At the r2SCAN+rVV10 level, Cu2HgSnTe2S2(011) [P1] shows a γ_surf of 0.49 J m⁻². At the a hydrogen-like model (on r2SCAN+rVV10's band mass) level, P on Te's site in Sc2GeTe4 [C2/m] (remark: a hydrogen-like estimate) shows a defect acceptor level above the valence band edge of 0.00 eV and a deepest defect level measured from the nearest band edge of 0.00 eV. At the r²SCAN level, ordered Zr0.5Ti0.5Si(001) [Pmn21] shows a γ_surf of 1.91 J m⁻². At the r2SCAN, against HSE06's band edges level, interstitial Fe (Fe_i) in Al4GeO8 [C2/m] shows a donor transition level below the conduction band minimum of 1.45 eV, a defect acceptor level above the valence band edge of 4.49 eV and a deepest defect level measured from the nearest band edge of 2.06 eV.